Computed values

| crystal | system | method | remark | result |
|---|---|---|---|---|
| GaAs (F-43m) with C on 3.12% of the As sites (6.9×10²⁰ cm⁻³) | periodic array of neutral dopants, at the undoped r2SCAN lattice, no spin-orbit coupling | HSE06 on r2SCAN geometries | not checked against measurements | p/N$_{A}$ 1; calculated energy gap of the pure host crystal 1.304 eV |
| Si-site-doped SiGe (F-43m) with 8.7×10²⁰ In atoms per cm³ (3.7% of that sublattice) | ordered alloy, periodic array of neutral dopants, at the undoped r2SCAN lattice, no spin-orbit coupling | TASK on r2SCAN geometries | not checked against measurements | p/N$_{A}$ 1 |
| 2H-WS$_{2}$:P (P63/mmc, 6.25% S-site substitution, [P] = 2.3×10²¹ cm⁻³) | bulk layered crystal, periodic array of neutral dopants, at the undoped r2SCAN+rVV10 lattice, no spin-orbit coupling | TASK on r2SCAN+rVV10 geometries | not checked against measurements | p/N$_{A}$ 1 |
| Mo-site-doped 2H-MoS$_{2}$ (P63/mmc) with an atomic ratio Nb/(Mo + Nb) of 2% (3.7×10²⁰ cm⁻³) | bulk layered crystal, periodic array of neutral dopants, at the undoped r2SCAN+rVV10 lattice, no spin-orbit coupling | r2SCAN on r2SCAN+rVV10 geometries | not checked against measurements | p/N$_{A}$ 1 |